{"compound": "TaNbWMo", "space_group": "#216", "system": "uniaxial strain ε = +0.75% along [001]", "method": "r2SCAN", "near-Fermi-level density of states (DOS, window half-width ≈ 0.2 eV) [states/eV per atom]": 0.653, "avg. Fermi velocity v_F [10⁵ m/s]": 7.269, "strain energy [meV/atom]": 0.717, "uniaxial stress (tension positive) [GPa]": 1.877}
{"compound": "Au3Cd", "space_group": "#139", "system": "uniaxial strain ε = -2% along [110]", "method": "BEEF-vdW", "near-Fermi-level density of states (DOS, window half-width ≈ 0.2 eV) [states/eV per atom]": 0.297, "avg. Fermi velocity v_F [10⁵ m/s]": 13.34, "strain energy [meV/atom]": 2.018, "uniaxial stress (tension positive) [GPa]": -1.664}